First-principles data

compound	space group	system	functional	remark	result	experimental value
YSeCl	F-43m, cubic	-	GW (G₀W₀@PBE)	-	E_onset (α = 10 μm⁻¹) 4.363 eV; reflectance at 589 nm 16.14 %; n(589 nm) 2.343; optical constant k at λ = 589 nm 0.000; n(193 nm) 2.274; optical constant k at λ = 193 nm 1.526	-
LiSrP	P63/mmc	-	r2SCAN	-	E_onset (α = 10 μm⁻¹) 2.598 eV; reflectance at 589 nm 27.93 %; n(589 nm) 3.228; optical constant k at λ = 589 nm 0.202; n(193 nm) 1.831; optical constant k at λ = 193 nm 1.962	-
AuCsO2	C2/m, monoclinic	-	RS-DDH	-	E_onset (α = 10 μm⁻¹) 5.090 eV; reflectance at 589 nm 11.38 %; n(589 nm) 2.018; optical constant k at λ = 589 nm 0.000; n(193 nm) 1.845; optical constant k at λ = 193 nm 1.300	-
CuRb2Sc3O6	C2/m, monoclinic	-	HSE06	-	E_onset (α = 10 μm⁻¹) 5.370 eV; reflectance at 589 nm 10.12 %; n(589 nm) 1.933; optical constant k at λ = 589 nm 0.000; n(193 nm) 2.470; optical constant k at λ = 193 nm 0.701	-
HgNa2Te2	I4/mmm, tetragonal	-	r²SCAN+D3(BJ)	-	E_onset (α = 10 μm⁻¹) 2.964 eV; reflectance at 589 nm 20.27 %; n(589 nm) 2.629; optical constant k at λ = 589 nm 0.139; n(193 nm) 1.406; optical constant k at λ = 193 nm 1.835	-
NaRbO	F-43m, cubic	-	MVS	-	E_onset (α = 10 μm⁻¹) 3.247 eV; reflectance at 589 nm 9.221 %; n(589 nm) 1.872; optical constant k at λ = 589 nm 0.000; n(193 nm) 1.800; optical constant k at λ = 193 nm 0.383	-
HgCaF4	P4/mmm, tetragonal	-	r²SCAN+D3(BJ)	-	E_onset (α = 10 μm⁻¹) 4.594 eV; reflectance at 589 nm 6.074 %; n(589 nm) 1.654; optical constant k at λ = 589 nm 0.000; n(193 nm) 1.659; optical constant k at λ = 193 nm 0.369	-
ordered K0.5Na0.5RbSe	P4mm, tetragonal	-	r2SCAN	-	E_onset (α = 10 μm⁻¹) 3.128 eV; reflectance at 589 nm 14.36 %; n(589 nm) 2.219; optical constant k at λ = 589 nm 0.034; n(193 nm) 1.427; optical constant k at λ = 193 nm 1.163	-
KAsS2	P-3m1, trigonal	-	HSE06	-	E_onset (α = 10 μm⁻¹) 2.478 eV; reflectance at 589 nm 31.17 %; n(589 nm) 3.528; optical constant k at λ = 589 nm 0.001; n(193 nm) 0.939; optical constant k at λ = 193 nm 2.410	-
MgSr2Se3	Immm, orthorhombic	-	revM06	-	E_onset (α = 10 μm⁻¹) 5.314 eV; reflectance at 589 nm 13.42 %; n(589 nm) 2.156; optical constant k at λ = 589 nm 0.000; n(193 nm) 2.626; optical constant k at λ = 193 nm 1.351	-
IrLiRb2O6	Fm-3m, cubic	-	HSE06	-	E_onset (α = 10 μm⁻¹) 2.072 eV; reflectance at 589 nm 38.13 %; n(589 nm) 4.135; optical constant k at λ = 589 nm 0.604; n(193 nm) 1.719; optical constant k at λ = 193 nm 0.001	-
LiSr2NSe	P4/mmm	-	MS2	-	E_onset (α = 10 μm⁻¹) 2.400 eV; reflectance at 589 nm 22.91 %; n(589 nm) 2.808; optical constant k at λ = 589 nm 0.260; n(193 nm) 2.008; optical constant k at λ = 193 nm 1.386	-
InAuBa2O4	P4/mmm, tetragonal	-	HSE06	doubtful: the result may have an error that comes from the set-up or the analysis	E_onset (α = 10 μm⁻¹) 4.641 eV; reflectance at 589 nm 12.45 %; n(589 nm) 2.090; n(193 nm) 2.103; optical constant k at λ = 193 nm 0.711	-
TiLi2F6	Fm-3m, cubic	-	HSE06	-	E_onset (α = 10 μm⁻¹) 7.401 eV; reflectance at 589 nm 3.614 %; n(589 nm) 1.470; optical constant k at λ = 589 nm 0.000; n(193 nm) 1.692; optical constant k at λ = 193 nm 0.000	-
InSb2O4Br	P4/mmm, tetragonal	-	TASK	-	E_onset (α = 10 μm⁻¹) 3.929 eV; reflectance at 589 nm 15.70 %; n(589 nm) 2.312; optical constant k at λ = 589 nm 0.000; n(193 nm) 3.208; optical constant k at λ = 193 nm 1.657	-
CaKSb	P4/nmm, tetragonal	-	HSE06	-	E_onset (α = 10 μm⁻¹) 2.585 eV; reflectance at 589 nm 22.92 %; n(589 nm) 2.837; optical constant k at λ = 589 nm 0.000; n(193 nm) 0.892; optical constant k at λ = 193 nm 1.532	-
Bi3O4Br	P4/mmm	-	r2SCAN	-	E_onset (α = 10 μm⁻¹) 3.450 eV; reflectance at 589 nm 20.22 %; n(589 nm) 2.634; optical constant k at λ = 589 nm 0.003; n(193 nm) 2.435; optical constant k at λ = 193 nm 1.819	-
Ag2CaSe2	I4/mmm, tetragonal	in the SrAg2Se2 lattice	HSE06	-	E_onset (α = 10 μm⁻¹) 2.279 eV; reflectance at 589 nm 27.55 %; n(589 nm) 3.165; optical constant k at λ = 589 nm 0.359; n(193 nm) 1.880; optical constant k at λ = 193 nm 1.504	-
Sr2AlNbO6	Fm-3m	-	GW (G₀W₀@HSE06)	-	E_onset (α = 10 μm⁻¹) 6.024 eV; reflectance at 589 nm 11.08 %; n(589 nm) 1.998; optical constant k at λ = 589 nm 0.000; n(193 nm) 3.111; optical constant k at λ = 193 nm 0.569	-
RbIO3	Pmn2_1, orthorhombic	-	GW (G₀W₀@r²SCAN)	-	E_onset (α = 10 μm⁻¹) 4.494 eV; reflectance at 589 nm 11.26 %; n(589 nm) 2.010; optical constant k at λ = 589 nm 0.000; n(193 nm) 2.015; optical constant k at λ = 193 nm 0.972	-
Ba2HfS4	I4/mmm	-	r²SCAN+rVV10	-	E_onset (α = 10 μm⁻¹) 2.499 eV; reflectance at 589 nm 24.14 %; n(589 nm) 2.930; optical constant k at λ = 589 nm 0.075; n(193 nm) 2.140; optical constant k at λ = 193 nm 1.366	-
Be2TeO	Cmmm, orthorhombic	-	r2SCAN	-	E_onset (α = 10 μm⁻¹) 3.711 eV; reflectance at 589 nm 18.53 %; n(589 nm) 2.508; optical constant k at λ = 589 nm 0.088; n(193 nm) 2.528; optical constant k at λ = 193 nm 1.999	-
BeTe	P42/mnm	-	SOGGA11-X	-	E_onset (α = 10 μm⁻¹) 5.898 eV; reflectance at 589 nm 16.48 %; n(589 nm) 2.366; optical constant k at λ = 589 nm 0.000; n(193 nm) 4.293; optical constant k at λ = 193 nm 0.974	BeTe (F-43m): refractive index 2.65 (at 589 nm)
Mg2SrSb2	I4/mmm, tetragonal	in the SrMg2Bi2 lattice	HSE06	-	E_onset (α = 10 μm⁻¹) 2.138 eV; reflectance at 589 nm 38.82 %; n(589 nm) 4.264; optical constant k at λ = 589 nm 0.409; n(193 nm) 0.968; optical constant k at λ = 193 nm 2.135	-